Crystal; Symmetry; System; Theory; Strain energy [meV atom⁻¹]; Mean in-plane normal stress in the tension-positive convention [GPa]
hexagonal GeC; P-6m2; -2% isotropic strain within the (0001) plane; DFT (PBEsol); 15.49; -10.44
orthorhombic Au3Cu5; Cmmm; +1.2% isotropic strain within the (001) plane; MACE-MPA-0 (machine-learned potential); 1.408; 1.250
rhombohedral Sb2S2Te; R-3m; +0.75% isotropic strain within the (0001) plane; r²SCAN+D4; 0.933; 0.729
rhombohedral Cd2Hg2ZnSe5; R3m; -1.2% isotropic strain within the (10-10) plane; DFT (PBEsol); 1.786; -0.887